Computed values

formula, symmetry, system, method, remark, result
Al6FeMn3Ni2, Cmmm, -, DFT (r2SCAN), doubtful, formation energy -0.41 eV/atom
PbPdTi6, Pm-3, -, hybrid DFT (HSE06), doubtful: it includes the strain energy of another functional's geometry, formation energy -0.23 eV/atom
BCRu4Sc2Si2, Amm2, -, AM05, -, volume 13.0 Å³/atom
GeI6RbSb, P312, -, SevenNet-0 (machine-learned potential), -, volume 49.6 Å³/atom
Fe5HfS6, P-31m, -, PET-OMat-S (machine-learned potential), not the ground state; doubtful: the cell and its end members may not have kept one structure, energy of mixing from HfS and FeS in the P63/mmc structure -9.286 meV/atom
As4CsMg3RbSi, P2, +1.5% [010]/[100] shear strain, hybrid DFT (HSE06), -, theoretical smallest direct gap 1.890 eV
Cl6Cs2SnZn, Fm-3m, -, PET-MAD-S 1.6 (machine-learned potential), -, longitudinal speed of sound in a polycrystal 3.688 km/s; transverse speed of sound in a polycrystal 1.967 km/s; elastic Debye temperature 212.0 K
AgAs2BaCu, I-4m2, constrained to the BaMgCuAs2 lattice, OFR2, -, theoretical band gap 0.00 eV
ordered AlP0.5As0.5, P2_1/m, -, GAM, -, bulk modulus 65 GPa
FeIrNbNi, P2/m, -, hybrid DFT (HSE06), -, density of states within about 0.4 eV of the Fermi level 0.360 states/eV per atom; spin polarisation near the Fermi level -27.40 %; largest spin moment on one atom 2.999 μB
LuO6PSr2, Fm-3m, R-3 before relaxation, hybrid DFT (HSE06), -, volume 11.7 Å³/atom
AsGeV6, Pm-3, -, PET-OMat-S (machine-learned potential), -, longitudinal speed of sound in a polycrystal 6.061 km/s; transverse speed of sound in a polycrystal 3.183 km/s; elastic Debye temperature 446.3 K
ordered Hg0.4Zn0.6S, R3m, -, DFT-PBEsol, -, elastic Debye temperature 244.3 K
ordered Na0.5K0.5In0.5Ga0.5F3, F-43m, -, optB88-vdW, -, theoretical band gap 4.08 eV
SrMgZnGa2, I-4m2, -, PET-MAD-S 1.6 (machine-learned potential), -, volume 21.9 Å³/atom
MoNbZr, Imma, -, r2SCAN+SOC, -, density of states within about 0.2 eV of the Fermi level 1.014 states/eV per atom